Computed values

PBE0-D3(BJ)/SMD//B3LYP-D4 run on aqueous cleavage of the Si-Si bond of Si(SiH3)(PH2)(OH)-SiH3 (a cluster model of silicon with phosphorus) by HF, 3 further explicit waters, etchant at 1 mol/L, an alternative to the lowest path found, associative path (remark: this method missed its lab check) finished: Gibbs free energy of activation ΔG‡ at 25 °C for the greatest climb from the reactants or any previously reached minimum = 97.8 kJ/mol
r2SCAN-D4/SMD//B3LYP-D4 run on Ge–Si oxidation by H2O2(aq) in SiGe modeled as the Ge(GeH3)(SiH3)(OH)-SiH3 cluster, 3 further explicit waters, etchant at 1 mol/L, an alternative to the lowest path found, multistep oxidation (remark: this method missed its lab check; rough, as a constrained structure stands in for a saddle; ωB97M-V's barriers for Ge and SiGe are far above those from measured etch rates) finished: Gibbs free energy of activation ΔG‡ at 25 °C for the greatest climb from the reactants or any previously reached minimum = 73.4 kJ/mol
PBE0-D3(BJ)/SMD//B3LYP-D4 run on H3PO4-assisted hydrolysis of the Si–O bond in Si(OH)3-OGa(OH)2(H2O) (gallium silicate cluster model) in aqueous solution, 3 further explicit waters, etchant at 1 mol/L, an alternative to the lowest path found, associative path (remark: this method missed its lab check; the metal has fewer neighbors than in many solids, so may react far more easily than its film; the metal may hold too few waters; forms with a further bridge, which can be much lower, were left out) finished: Gibbs free energy of activation ΔG‡ at 25 °C for the greatest climb from the reactants or any previously reached minimum = 81.5 kJ/mol
ωB97M-V/C-PCM//B3LYP-D4 run on aqueous cleavage of the Si-Si bond of Si(AsH2)(SiH3)(OH)-SiH3 (a cluster model of silicon with arsenic) by water, 3 further explicit waters, in pure water, an alternative to the lowest path found, associative path (remark: this method missed its lab check) finished: Gibbs free energy of activation ΔG‡ at 25 °C for the greatest climb from the reactants or any previously reached minimum = 119.4 kJ/mol
ωB97M-V/SMD//B3LYP-D4 run on the aqueous cleavage of the Si-N bond of Si(OH)3-NH2 (a cluster model of silicon nitride) by OH⁻, 4 further explicit waters, etchant at 1 mol/L, associative path (remark: this method missed its lab check; ωB97M-V's Si-N barriers are far below those from measured etch rates) finished: Gibbs free energy of activation ΔG‡ at 25 °C for the greatest climb from the reactants or any previously reached minimum = 47.1 kJ/mol, common logarithm of the transition-state theory (TST) rate per bond per second in 1 molar etchant at 25 °C = 4.5, log_10 of the second-order transition-state theory rate constant per bond in M⁻¹ s⁻¹ (25 °C, dilute limit) = 5.6
ωB97M-V/SMD//B3LYP-D4 run on wet-chemical oxidation of the Si-C bond in a SiOCH low-k dielectric (Si(OSiH3)3-CH3 cluster) by aqueous H2SO5, 3 further explicit waters, etchant at 1 mol/L, its parts already together, an alternative to the lowest path found, one-step oxidation (remark: this method missed its lab check; probably too high, as this functional overestimates saddles with a long O-O bond) finished: Gibbs free energy of activation ΔG‡ at 25 °C for the greatest climb from the reactants or any previously reached minimum = 188.9 kJ/mol
ωB97M-V/SMD//B3LYP-D4 run on hydrolytic Si–O scission aided by H3PO4(aq) in the Si(CH3)(OH)2-OSiH3 cluster representing a low-k SiCOH dielectric, 3 further explicit waters, etchant at 1 mol/L, associative path (remark: this method missed its lab check) finished: Gibbs free energy of activation ΔG‡ at 25 °C for the greatest climb from the reactants or any previously reached minimum = 94.3 kJ/mol, common logarithm of the transition-state theory (TST) rate per bond per second in 1 molar etchant at 25 °C = -3.7, log_10 of the second-order transition-state theory rate constant per bond in M⁻¹ s⁻¹ (25 °C, dilute limit) = -3.7
ωB97M-V/SMD//B3LYP-D4 run on the aqueous cleavage of the Si-O bond of Si(OH)3-OZr(OH)3 (a cluster model of a silicate of Zr) by HF2⁻, 3 further explicit waters, etchant at 1 mol/L, associative path (remark: this method missed its lab check; the metal has fewer neighbors than in many solids, so may react far more easily than its film; the metal may hold too few waters; forms with a further bridge, which can be much lower, were left out) finished: Gibbs free energy of activation ΔG‡ at 25 °C for the greatest climb from the reactants or any previously reached minimum = 45.8 kJ/mol, common logarithm of the transition-state theory (TST) rate per bond per second in 1 molar etchant at 25 °C = 4.8
PBE0-D3(BJ)/SMD//B3LYP-D4 run on aqueous oxidation of the Si-C bond of SiF3-CH3 (a cluster model of a low-k organosilicate) by peracetic acid, 3 further explicit waters, etchant at 1 mol/L, an alternative to the lowest path found, multistep oxidation (remark: this method missed its lab check) finished: Gibbs free energy of activation ΔG‡ at 25 °C for the greatest climb from the reactants or any previously reached minimum = 114.5 kJ/mol
PBE0-D3(BJ)/SMD//B3LYP-D4 run on combined attack of HF and H3O⁺ on a Si(OSiH3)2F-OSiH3 cluster representing SiO2 with Si–O bond rupture in aqueous medium, 3 further explicit waters, etchant at 1 mol/L, its parts already together, associative path (remark: this method missed its lab check) finished: Gibbs free energy of activation ΔG‡ at 25 °C for the greatest climb from the reactants or any previously reached minimum = 71.8 kJ/mol, common logarithm of the transition-state theory (TST) rate per bond per second with 1 molar pre-associated etchant at 25 °C = 0.2
PBE0-D3(BJ)/SMD//B3LYP-D4 run on the aqueous cleavage of the Si-N bond of Si(OH)2-NH in the ring Si(OH)2NH(SiH2NH)3 (a cluster model of silicon nitride) by HF with H3O⁺, 3 further explicit waters, etchant at 1 mol/L, its parts already together, associative path (remark: this method missed its lab check; ωB97M-V's Si-N barriers are far below those from measured etch rates) finished: Gibbs free energy of activation ΔG‡ at 25 °C for the greatest climb from the reactants or any previously reached minimum = 27.3 kJ/mol, common logarithm of the transition-state theory (TST) rate per bond per second with 1 molar pre-associated etchant at 25 °C = 8.0
LC-ωPBE-D3(BJ)/SMD//B3LYP-D4 run on oxidative reaction of CH3C(O)OOH with the Si–H bond of SiH2(SiH3)–H (a molecular model of silicon) in aqueous medium, 3 further explicit waters, etchant at 1 mol/L, multistep oxidation (remark: this method missed its lab check) finished: Gibbs free energy of activation ΔG‡ at 25 °C for the greatest climb from the reactants or any previously reached minimum = 161.3 kJ/mol, common logarithm of the transition-state theory (TST) rate per bond per second in 1 molar etchant at 25 °C = -15.5
ωB97M-V/SMD//B3LYP-D4 run on acid hydrolysis reaction [PH(O)2–F]⁻(aq) + H3O⁺(aq) (P–F cleavage), 3 further explicit waters, etchant at 1 mol/L, associative path (remark: this method missed its lab check; probably too high, as the hydronium must stay beside the bond) finished: Gibbs free energy of activation ΔG‡ at 25 °C for the greatest climb from the reactants or any previously reached minimum = 88.2 kJ/mol, common logarithm of the transition-state theory (TST) rate per bond per second in 1 molar etchant at 25 °C = -2.7, log_10 of the second-order transition-state theory rate constant per bond in M⁻¹ s⁻¹ (25 °C, dilute limit) = -2.7
ωB97M-V/SMD//B3LYP-D4 run on aqueous-phase oxidation of Si(OH)3-SiH3 (a model cluster for silicon) by HO2⁻ at the Si-Si bond, no further explicit waters, etchant at 1 mol/L, multistep oxidation (remark: this method missed its lab check; with so few waters the separated reactants lie too high, so the etchant seems too reactive) finished: Gibbs free energy of activation ΔG‡ at 25 °C for the greatest climb from the reactants or any previously reached minimum = 30.8 kJ/mol, common logarithm of the transition-state theory (TST) rate per bond per second in 1 molar etchant at 25 °C = 7.4
r2SCAN-D4/SMD//B3LYP-D4 run on aqueous oxidation of the Si-H bond of Si(OSiH3)3-H (a cluster model of silicon's native oxide) by H2O2 with HF, 3 further explicit waters, etchant at 1 mol/L, its parts already together, multistep oxidation (remark: this method missed its lab check) finished: Gibbs free energy of activation ΔG‡ at 25 °C for the greatest climb from the reactants or any previously reached minimum = 71.2 kJ/mol, common logarithm of the transition-state theory (TST) rate per bond per second with 1 molar pre-associated etchant at 25 °C = 0.3
PBE0-D3(BJ)/SMD//B3LYP-D4 run on H3PO4-assisted aqueous reaction Si(OSiH3)(NH2)2-NHSiH3 + H2O (Si–N cleavage, Si oxynitride cluster model), 3 further explicit waters, etchant at 1 mol/L, associative path (remark: this method missed its lab check; probably overstates the barrier, as another protonated group would leave first; ωB97M-V's Si-N barriers are far below those from measured etch rates) finished: free energy of activation ΔG_act (25 °C, max. rise from reactants or any prior minimum, even off-path) = 87.1 kJ/mol, common logarithm of the transition-state theory (TST) rate per bond per second in 1 molar etchant at 25 °C = -2.5